Computed values

crystal & symmetry & case & functional & result & experiment \\
\hline
MoPd3 & R-3m & +2.25% shear, axes [1-100] and [11-20] & EAM (force field) & energy difference ΔE with respect to the unstrained lattice 1.009 meV per atom; shearing stress 0.932 GPa & - \\
MgZn2Se3 & I-4m2 & - & DFT-PBEsol & elastic constant C13 49.15 GPa; elastic constant C33 79.45 GPa; elastic constant C44 29.58 GPa; Poisson's ratio ν_H in the Hill approximation 0.330; polycrystalline longitudinal sound velocity 4.394 km/s; transverse wave speed c_T in a polycrystalline solid 2.212 km/s & - \\
K2AuCuSe2 & C2/m & - & r2SCAN+D3(BJ)-ATM & orientationally averaged effective hole mass (harmonic average) 0.400 m₀ & - \\
ScHf5 & P-62m & - & vdW-DF-cx & N(E) within ~0.2 eV of E_F 0.686 states/eV per atom & - \\
HfZrAuZn & P4mm & - & DFT-PBEsol & calculated band-gap energy 0.00 eV & - \\
Cu2AgZn & P4mm & - & DFT-r2SCAN & N(E) within ~0.2 eV of E_F 0.280 states/eV per atom; average band velocity magnitude at E_F 10.99 10⁵ m/s; orientationally averaged unscreened plasma frequency 8.918 eV; unscreened plasma energy in the basal plane 8.990 eV; Drude ħω_p (c-axis component) 8.771 eV; direction-averaged resistivity scaling figure of merit (ρ_0λ) 7.431 10⁻¹⁶ Ω m² & - \\
SrSnP2O8 & C2/m & - & QSGW & calculated band-gap energy 8.11 eV & SrSnP2O8 (phase not stated): optical gap = 3.76 eV (UV absorption edge, UV-Vis absorption) \\
Ag2ZnSiO4 & Pc & +1.5% biaxial strain in the (001) plane & DFT-HSE06 & calculated minimum direct band gap 2.246 eV; energy difference ΔE with respect to the unstrained lattice 2.089 meV per atom; mean in-plane stress σ_∥ (positive = tensile) 1.718 GPa & - \\
RbKSc2S4 & P-6m2 & - & DFT-r2SCAN & lowest optical phonon frequency at Γ (imaginary shown as negative) 59.97 cm⁻¹; ε_∞ (isotropic average) 5.110; direction-averaged n(0) 2.261; refractive index difference n_e − n_o -0.327 & - \\
Zr3S4Te2 & P3m1 & - & r2SCAN+rVV10 & cell volume per atom 25.5 Å³/atom & - \\
BaSrH3I & C2/m & at the lattice parameters of BaSrH3Br & GLLB-SC & calculated minimum direct band gap 4.527 eV & - \\
HfZr2Cu & P4/mmm & (001) plane strained biaxially by +1.6%, remaining dimensions unchanged & PET-OMat-S (machine-learned potential) & lowest optical phonon frequency at Γ (imaginary shown as negative) 93.13 cm⁻¹ & - \\